First-principles data

* monoclinic Ga2CaSiO6 [P21/c, monoclinic]: r2SCAN meta-GGA density 4.51 g/cm³, energy above competing phases 25 meV/atom, cohesive energy 5.62 eV/atom
* trigonal WAl2O6 [P321, trigonal]: r²SCAN+U bulk modulus 223 GPa
* Sc4Cr5MoO24 [Cmm2]: HSE06 hybrid DFT calculated band gap with spin-orbit coupling 3.18 eV
* orthorhombic Zr2Ge2SiTe [Cmcm, orthorhombic]: r²SCAN+rVV10 calculated band gap 0.0 eV
* tetragonal Al5Co4Mn [P4/mmm, tetragonal]: r2SCAN meta-GGA largest atomic moment 2.74 μB, magnetisation 0.00 T, size of the spin polarisation at Fermi level 0.00 %, lead of parallel spins over the best other order -5 meV per magnetic atom
* monoclinic AsPSe3 [P21/c, monoclinic]: r²SCAN+rVV10 formation energy -0.1 eV per atom
* rhombohedral MnGeTe2 [R-3m, rhombohedral]: r2SCAN meta-GGA magnetic moment 0.0 μB per atom
* pyrochlore Y2Ge2O7 [Fd-3m], neutral O vacancy, O-rich: GGA-PBEsol formation energy 5.0 eV
* monoclinic UCa3O6 [P21/c, monoclinic]: r2SCAN meta-GGA bulk modulus 113 GPa
* hexagonal BiNi6Sb5 [P-62m, hexagonal]: r2SCAN meta-GGA bulk modulus 119 GPa
* tetragonal BiYOS2 [P4/nmm, tetragonal]: r2SCAN meta-GGA formation energy -1.9 eV per atom
* rhombohedral CrBO3 [R-3c, rhombohedral], (10-14) slab: r²SCAN+U ionization energy 6.7 eV
* NaGeN [P63mc]: r2SCAN meta-GGA density 4.27 g/cm³
* tetragonal NiZn4S5 [I-4, tetragonal]: HSE06 hybrid DFT volume 20 Å³ per atom
* monoclinic Sc4RbS6 [P2/m, monoclinic]: r2SCAN meta-GGA density 2.89 g/cm³, energy above competing phases 29 meV/atom, cohesive energy 5.27 eV/atom, states at Fermi level 0.29 per eV per atom
* hexagonal Bi3PtSr5 [P63/mcm, hexagonal]: r²SCAN+rVV10 density 6.76 g/cm³, energy above competing phases 53 meV/atom, cohesive energy 3.64 eV/atom, states at Fermi level 0.63 per eV per atom
* BeThN2 [Pnma]: r2SCAN meta-GGA density 8.70 g/cm³, energy above competing phases 55 meV/atom, cohesive energy 6.36 eV/atom; vs expt.: BeThN2 (hexagonal): density = 9.464 g/cm³ (X-ray density)
* Cs2RuRh3Sb4 [C222]: GGA-PBEsol density 7.13 g/cm³, energy above competing phases 23 meV/atom, states at Fermi level 0.25 per eV per atom
* PdPtCdPb [Cmcm], (010) surface, sites: 1: RPA, on RPBE's structures adsorption energy of H in the RPA -0.37 eV, adsorption energy of S in the RPA -0.59 eV, adsorption energy of H less that of S in the RPA 0.22 eV
* PbPdO3 [R-3]: HSE06+D3 volume 15 Å³ per atom
* cubic Mo2ZnO7 [Pa-3, cubic]: r2SCAN meta-GGA bulk modulus 29 GPa
* Rb3Ac2AuS4 [P21/m], neutral S vacancy: r2SCAN meta-GGA change of the net moment by a vacancy 0.00 μB
* Ba4SiTeSe [I212121], (001) surface, slab: large: the study of adsorption in HSE06+D4 (starting from r²SCAN+rVV10's structures) (remark: at this coverage) adsorption energy of H by HSE06+D4 -0.49 eV
* orthorhombic Ag2SiSe3 [Cmc21, orthorhombic]: r²SCAN+rVV10 density 5.50 g/cm³, energy above competing phases 40 meV/atom, cohesive energy 3.50 eV/atom